Crystal, Space group, Theory, Remark, Result
La3P2S, Immm, AM05, -, V/N 26.0 Å³/atom
Hf3TeSe2H3I3, Cm, r²SCAN, doubtful: it includes the strain energy of another functional's geometry, formation energy referenced to the R3m phases of HfTeHI and HfSeHI 0.522 meV per atom